Calculated properties

Calculations on Ni₂Co₃IrTa₂ (Cmmm) with PBEsol yield a magnetic moment per atom of 0.18 μ_B/atom.

With r2SCAN, we obtain for Be₃Hg₂Se₃Te₂ (Cm) (uniaxial [010] strain of -1%) a volume of 23.6 Å^3/atom.

With PBEsol, we obtain for TiAl3-type Pd₃V a magnetic moment per atom of 0.09 μ_B/atom.

With PBEsol, we obtain for delafossite CoPdO₂ a DOS near EF (about ±0.2 eV) of 0.163 states/eV per atom and an average Fermi velocity of 5.265 10⁵ m/s.